Computed values

formula	symmetry	case	method	remark	result
non-crystalline In–Ga–Zn oxide with [In]:[Ga]:[Zn] = 1:3:2	-	Ga atom (bonded to 4 O; 3.52 Å from the defect) at interstitial H (charge -1; as a hydroxyl; nearest metals Zn at 2.5 Å, In at 2.7 Å, Ga at 2.8 Å, In at 2.8 Å and In at 3.0 Å)	r²SCAN	not checked against measurements; a learned potential made the glass; metals trap two of the electrons, and in HSE06 such forms are almost never as stable as charge +1; includes a lasting rearrangement of the glass; without the cell's charged background, about 0.2 eV higher per unit of positive charge; with the core hole its sign may differ	Ga 1s binding energy shift in the initial-state approximation, relative to the Ga mean in the pristine film 0.15 eV; Ga 1s BE shift (initial state only, same atom, defective minus pristine) 0.09 eV
gas-phase reaction SiMe3(NEtMe) → SiHMe3 + MeN=CHMe	-	-	ωB97M-V//PBE0-D3(BJ)	not checked against measurements	heat of reaction at 298 K (ΔH, negative if exothermic) 129.5 kJ/mol; ΔG_rxn at 298 K and 1 bar 80 kJ/mol; ΔG_rxn at 500 K and 1 bar 45 kJ/mol; ΔG_rxn at 700 K and 1 bar 10 kJ/mol
isolated Cl adatom on an unsupported hBN monolayer	-	-	r2SCAN+rVV10	the conduction band edge is a weakly bound state; such values missed their lab check	transition level ε(0/-1) measured down from the CBM 3.47 eV
amorphous SiO2 with 4.1 Si-CH3 per nm²	-	recoil ejection of Si(CH3)2 from the surface, kick along the outward normal to the group Si(CH3)2 as a whole, which has 2 Si-O bonds to the surface and whose Si lies 2.64 Å below the highest atom, 1.45 nm² cell at 0 K, one trajectory after a recoil of 15.83 eV	r2SCAN molecular dynamics	a learned potential made the glass	local moment μ(Si(CH3)2) (within atomic spheres, t = 72.18 fs) 0.00 μB; local moment μ(Si(CH3)2) (within atomic spheres, t = 89.35 fs) 0.10 μB; local moment μ(Si(CH3)2) (within atomic spheres, t = 116.35 fs) 0.00 μB; local moment μ(Si(CH3)2) (within atomic spheres, t = 150.71 fs) 0.00 μB; local moment μ(Si(CH3)2) (within atomic spheres, t = 189.79 fs) 0.00 μB; local moment μ(Si(CH3)2) (within atomic spheres, t = 233.27 fs) 0.00 μB
removal of the (CH3)3CN ligand from adsorbed Mo((CH3)3CN) on Mo(321) to form Mo* + (CH3)3CN*	-	-	harmonic transition-state theory on rev-vdW-DF2	this method missed its lab check on barriers	log10(kf/s⁻¹) at 200 °C 6.0; log10(kf/s⁻¹) at 300 °C 7.1; log10(kf/s⁻¹) at 400 °C 8.0; base-10 logarithm of the per-site reverse rate constant in s⁻¹ at 300 °C and unit coverages 7.7
bcc W(110) / 4 atomic planes of Mo2N (fcc metal with ordered N in half of its octahedral holes)(001) / bcc W(110) junction	-	bottom-up layer order, 8:3:8 surface meshes in the common cell, largest strain 2.7%, in-plane misorientation of close-packed rows 8° between layers 1 and 2 and 8° between layers 2 and 3	LAK + Landauer transport	the same calculation in r2SCAN missed its lab check on sharp joins of pure metals; an idealized interface; a layer is distorted or partly rebuilt	resistance-area product 2.98 fΩ m²; R̄ 68.3 %; conductance per area from the Landauer formula 0.2291 ×10¹⁵ S/m²
F-terminated Si(100)-(2×1) (one F per dimer atom)	-	etch step F2(g) → F (on a further Si and a further Si) + F (on a further Si), with the surface's Si-Si parted (the first reaction of F2 near the Si-O back bond of (*O)2(*SiF)SiF; O inserted in two of its back bonds), simulation box with 1.18 nm² in-plane area	r2SCAN+rVV10	its k-points omit Γ, so the gap may be too wide	highest occupied orbital energy of the initial slab on the absolute vacuum scale -6.79 eV; slab LUMO energy vs. vacuum before the reaction step -5.24 eV
NiAl (nickel monoaluminide)	Pm-3m	step (edge ∥ [011]) on the (100) surface (Al termination), unreconstructed, one layer high, from the vicinal (6 -1 1) surface with terraces 12.2 Å wide, third lowest-energy edge termination in PBEsol at midway chemical potentials, whose least coordinated atom is Al with 4 neighbours, with 1 more Al atom per period than the crystal and its terraces would have, for the Ni atom with 11 neighbours within 2.98 Å	PBEsol	-	displacement u⊥ from the bulk lattice site (normal to the vicinal plane, positive outwards) -0.03 Å; average bond length change relative to bulk -1.2 %; centre of the occupied d band (εd − EF) -2.54 eV
adsorbed atomic Mo on the Al-terminated surface of (201)-oriented C2/m Al8Mo3	-	β = 101° unit cell, top atoms displaced to the lowest-energy structure found in the original surface cell	PBEsol	not checked against measurements; a lower form of the defect may exist; this form of the face wouldn't be stable in equilibrium	E_form^eff (T = 300 °C, vs. bulk crystal at exact stoichiometry) 0.90 eV
NbAl3	I4/mmm	H migration by the interstitial mechanism	r²SCAN	not checked against measurements	energy barrier to diffusion parallel to the (001) plane uncorrected for zero-point vibrations 0.52 eV; migration energy Em within the (001) plane including zero-point energy 0.53 eV
Ni(111): C2H4* → 2 CH2*	-	-	harmonic transition-state theory on RPBE//rev-vdW-DF2	-	log10(kf/s⁻¹) at 200 °C 2.1; log10(kf/s⁻¹) at 300 °C 4.0; log10(kf/s⁻¹) at 400 °C 5.3; base-10 logarithm of the per-site reverse rate constant in s⁻¹ at 300 °C and unit coverages 7.7; log₁₀ of the surface reaction probability per collision from the gas phase at 300 °C -10.5
gas-phase DI channel e⁻ + RhF(OH) → 2e⁻ + Rh(OH)⁺ + F	-	-	ωB97M-V//ωB97X-D3(BJ)	not checked against measurements; a ground state's spin is unsure	thermochemical onset at 0 K 12.73 eV